Simulation summary

Within PET-OMAD-S (machine-learned potential), Ir5Mo4V (110) [P4/mmm] (7.7 Å film) is found to have a surface energy of 3.19 J/m².